Computed values

clean (111) facet of Cu, full inhibitor layer of 1-hexyne (bound by BuCCH → C6H9* + ½ H2), A = 1.48 nm², θ = 6.1 molecules nm⁻² / r2SCAN+rVV10 / mean length of the C-Cu bonds to the surface: 2.05 Å / mean Bader charge of a molecule's largest adsorbed fragment: -0.53 e / change in the cell's dipole moment from the uninhibited surface (positive if its positive end points outward): 1.99 e Å